DFT results

With HSE03, we obtain for CdHg4SeTe4 (space group I-4, #82) a calculated bandgap energy of 0.00 eV.
Calculations on Al3As2P (space group Cmc2_1, #36) (uniaxially strained by +3% along [010]) with HSE06@PBE yield a calculated bandgap energy of 2.18 eV.
Calculations on Ge2O6Sn (space group C2, #5) ((001)-plane biaxial strain: -1.2%) with HSE06@PBE yield a calculated bandgap energy of 4.46 eV.
With LDA, we obtain for CoCu4NiSn2 (space group Amm2, #38) (uniaxially strained by -2.4% along [001]) a calculated bandgap energy of 0.00 eV.